DFT results

r2SCAN+rVV10 gives the reaction O-Si(nPr)Cl2* + H → O-SiCl2* + C3H8 (ligand's removal by a hydrogen atom; following O-H* + Si(nPr)Cl3 → O-Si(nPr)Cl2* + HCl; the grafted Si is bonded to one O of the surface) on silanol-terminated SiO2(101) in the α-cristobalite structure, αOH = 4.9 OH/nm² (single silanols only) (in-plane supercell area 1.63 nm²) (remark: not checked against measurements) an Ea from the adsorbed state of 1.00 eV, a transition-state energy relative to the separated reactants of 0.99 eV, a barrier for the back reaction out of an intermediate of 1.73 eV and a maximum uphill energy along the full pathway through desorption, from any state to any later one of 1.00 eV.

RPBE//r2SCAN+rVV10 predicts that the etch step (*Si)GeF3 + HCl(g) → *SiH + GeClF3(g) (HCl breaking the last Ge-Si back bond) on Si(111) surface with each topmost Si atom bonded to one H atom (A_cell = 1.15 nm²) (remark: r2SCAN+rVV10 missed its lab check on barriers; a lower path may exist) has an Ea (from the adsorbed state) of 2.24 eV, a transition-state energy relative to the separated reactants of 2.23 eV and a ΔE‡_rev (adsorbed products → TS) of 2.12 eV.